First-principles data

1. Hf3Pd12Bi (space group P4/mmm): r²SCAN reflectance at 450 nm 62 %, reflectance at 550 nm 59 %, reflectance at 633 nm 56 %, reflectance at 650 nm 56 %
2. Y3Sc4Ir4 (space group Immm): r²SCAN reflection dip wavelength λ_dip 480 nm, reflectivity at the bottom of the spectral dip 44 %
3. Sc3IrZn2 (space group Cmmm): r²SCAN DOS at E_F 0.59 per eV per atom
4. CaTi2O5 (space group Cmcm): r²SCAN principal EFG component V_zz at the Ca site -3.01 ×10²¹ V/m², quadrupole asymmetry parameter for calcium 0.72, size of the Ca NMR quadrupolar coupling C_Q 2.97 MHz, maximum calcium nuclear quadrupole resonance (NQR) frequency 0.600 MHz, principal EFG component V_zz at the Ti site 1.42 ×10²¹ V/m², quadrupole asymmetry parameter for titanium 0.76